Computed values

PtRhSi in F-43m
functional: r²SCAN
formation energy per atom: -0.87 eV per atom

Ag6Ca3In2Sr in Pm
functional: PET-OMat-S (machine-learned potential)
formation energy per atom: -0.34 eV per atom

PdPt3Te4 in C2/m
functional: HSE06
formation energy per atom: -0.34 eV per atom

Bi2SSc3 in Immm
functional: LDA
formation energy per atom: -1.21 eV per atom